First-principles data

## Co2AlSi in P4/mmm
PET-OMat-S (machine-learned potential) results
elastic constant C44: 114.4 GPa
νH: 0.319
longitudinal wave speed cL in a polycrystal: 6.780 km s⁻¹
polycrystalline transverse sound velocity: 3.495 km s⁻¹
ΘD (elastic): 520.8 K

## Al4NP3 in #160
MACE-MPA-0+D3(BJ) (machine-learned potential) results
mean atomic volume: 17.6 Å^3/atom

## (10-10) In3AgIr2Y3 surface in #189, 19.7 Å thin film
r²SCAN results
electron work function: 3.36 eV

## Pb3GeO8 in #3
GGA-PBEsol results
polycrystalline transverse sound velocity: 2.263 km s⁻¹
ΘD (elastic): 325.9 K

## A15 AuNb3, vanadium-on-Nb substitution, 1/24 substitution
r2SCAN+D3(BJ)-ATM results
near-Fermi-level density of states (DOS, window half-width ≈ 0.4 eV): 1.084 states/eV per atom
spin polarization around the Fermi energy: 5.57 %
cell spin magnetic moment: 6.223 μB
maximum local spin moment: 1.548 μB

## ZnNi2V in #123, neutral C interstitial, 32-atom supercell
DFT-LDA results
near-Fermi-level density of states (DOS, window half-width ≈ 0.4 eV): 0.688 states/eV per atom

## Cd2Zn2S3Se in R3m, (11-20) surface, 4.0 Å film
HISS results
calculated energy band gap: 3.68 eV

## Ge3Si6C in #44, neutral Ge vacancy (site 3 of 3), vs. pure elements, 50 atoms/cell
DFT-LDA results
remark: doubtful: it includes the strain energy of another functional's geometry
E_f: 2.02 eV

## (001) monoclinic cesium trichlorostannate surface, 15.3 Å thin film
r²SCAN results
remark: doubtful: it includes the strain energy of another functional's geometry
surface energy: 0.07 J/m²

## Zr3Y4O12 in #2, vanadium-on-Zr substitution (site 2 of 2), 1/6 substitution
r2SCAN+rVV10 results
cell spin magnetic moment: 1 μB
maximum local spin moment: 0.821 μB

## CsCaInBr6 in P312, (11-20) surface, 10.8 Å film
HSE results
surface energy: 0.13 J/m²

## zircon lutetium orthovanadate, Na-on-Lu substitution, 1/6 substitution
GGA-PBEsol results
substitution energy E_sub: 9.78 eV

## Hf2NiSi2 in P4/mbm
HISS results
near-Fermi-level density of states (DOS, window half-width ≈ 0.4 eV): 0.252 states/eV per atom

## TiSnS3Se, neutral Sn-on-Ti antisite (next to 4 S and 2 Se) in a sheet, 36-atom cell
HSE results
separation of the outermost nuclei along the surface normal: 3.197 Å
average nearest-neighbor outward relaxation at the defect site: 0.107 Å
maximum host-atom displacement Δr_max: 0.199 Å

## (010) PtCoLa2O6 surface in #14, 8.7 Å thin film
optB88-vdW results
remark: doubtful: it includes the strain energy of another functional's geometry
surface energy: 1.29 J/m²

## USb2 in P4/nmm, Sn substituting for Sb (8-fold site), 1 in 16
GGA-PBEsol results
near-Fermi-level density of states (DOS, window half-width ≈ 0.4 eV): 2.172 states/eV per atom
cell spin magnetic moment: 0.000 μB
maximum local spin moment: 1.767 μB

## Cs2ZnSnTe4 in I-42m, (100) surface, 4.5 Å film
DFT-LDA results
ionization potential: 5.23 eV

## Ta2ZrMgO8 in #3
DD-r2SCANH results
calculated max. energy gap near EF: 6.357 eV
calculated HOMO-LUMO energy gap ΔEHL: 6.357 eV

## AgPt12Mg3 in #123, neutral Mg-on-Pt antisite defect (site 3 of 5), vs. pure elements, 32 atoms/cell
r2SCAN+SOC results
remark: doubtful: it includes the strain energy of another functional's geometry
E_f: -0.79 eV

## ScSe2 in P-1, sheet, 3 layers
SCAN+rVV10 results
E_vac − E_CBM: 4.70 eV

## O1-nickel dioxide in #164, In-on-Ni substitution, 1/9 substitution
r2SCANh results
remark: doubtful
cell spin magnetic moment: 0.250 μB
maximum local spin moment: 0.048 μB

## NiCaCN, (100) film, thickness ≈ 9 Å, indices referred to the ordered cell, Sr substituted for the outermost Ca
HSE results
calculated energy band gap: 0.00 eV

## Ba2YS3 in C2/m, (010) surface, 18.9 Å film
HSE results
electron work function: 2.28 eV

## (11-20) V2TiC2 surface in #166, 7.3 Å thin film
HSE results
electron work function: 3.49 eV